DFT results

At the LAK on r2SCAN geometries level, an In atom (bonded to 6 O; 3.72 Å from the defect) at interstitial H (charge -1; as a hydroxyl; nearest metals In at 2.6 Å, In at 2.8 Å, Ga at 2.9 Å, Ga at 3.0 Å and Ga at 3.4 Å) in amorphous indium-gallium oxide (1:2 In:Ga) (remark: such values missed their lab check, which had only other elements; a learned potential made the glass; metals trap two of the electrons, and in HSE06 such forms are almost never as stable as charge +1) shows an indium-115 quadrupolar coupling C_Q of 272 MHz.
At the RPBE//r2SCAN+rVV10 level, the reaction O-WF5* + GeH4 → O-WHF4* + GeH3F (ligand swap with a co-reactant; following O-H* + WF6 → O-WF5* + HF; the grafted W is bonded to one O of the surface) on α-cristobalite SiO₂(101) with 4.9 single Si-OH groups per nm² (A = 1.63 nm² per surface cell) (remark: not checked against measurements) shows an Ea (relative to the adsorbed state) of 1.61 eV, an ETS relative to separated reactants of 1.80 eV, an activation energy of the reverse reaction starting from the adsorbed products of 0.33 eV and an overall reaction barrier, maximum energy rise from any state to a subsequent state, including product desorption of 1.80 eV.
At the PBEsol on rescaled r2SCAN geometries level, an unsupported 0.39-nm-thick nanosheet with (001) faces, made of MoSi₂ (molybdenum silicide) (space group #139) (3 atomic planes, Si termination top and bottom, bulk-truncated d12(Si–Mo) = 1.29 Å, 300 K, I ∥ [010]) (remark: not checked against measurements; the relaxation wasn't fully converged; functionals differ widely on its moments) shows a ballistic electrical conductance per unit transverse length of 8.41 G₀/nm, a Sharvin conductance per unit cross section GSh/A of 1.67 ×10¹⁵ S/m², a (G_bal/A)/(G_bal/A)_bulk of 14.2 and a σ/σ_bulk (same constant τ) of 11.4.
According to RPBE//rev-vdW-DF2, the reaction CH3CH(CH3)N* → CH3C(CH3)N* + H* on Ni(111) (remark: not checked against measurements) has a reaction energy E_rxn, non-interacting separate adsorbates of 0.09 eV.